According to r2SCAN, tetragonal B2BaRh2(103) [I4/mmm, #139] (outermost layer Rh, subsurface B) has a specific surface energy of 1.4 J m-2.

At the r2SCAN level, the (121) surface of GdScS3 [Pnma] (ending in S over 2 S) shows a specific surface energy of 0.8 J m-2.

At the r2SCAN level, trirutile-type lithium hexafluorotitanate(101) (outermost layer LiF, subsurface F) shows a specific surface energy of 0.3 J m-2.

According to r2SCAN+rVV10, tetragonal GaInMgTe4(110) [I-4, #82] (outermost layer a half-occupied layer of MgGa, subsurface Te) has a specific surface energy of 0.7 J m-2.

At the r2SCAN level, the (101) surface of D022-TiGa3 [I4/mmm] (ending in half a plane of Ga over Ga and Ti) shows a specific surface energy of 1.4 J m-2.

According to r2SCAN+U, rhombohedral B2MnO6Sn(0001) [R-3, #148] (outermost layer a half-occupied layer of Mn, subsurface BO3) has a specific surface energy of 1.1 J m-2.

At the r2SCAN level, NiAs-type niobium(II) sulfide(10-10) (outermost layer S, subsurface 2 Nb) shows a specific surface energy of 0.8 J m-2.

According to r2SCAN, the (111) surface of orthorhombic scandium monogermanide (ScGe) [Cmcm, #63] (outermost layer Ge, subsurface Sc) has a specific surface energy of 1.1 J m-2.